{"compound": "VAl31Te18S30", "space_group": "#1", "method": "r2SCAN", "atomic volume [Å³ per atom]": 26.4}
{"compound": "NASICON sodium titanium phosphate", "method": "r2SCAN", "atomic volume [Å³ per atom]": 12.7}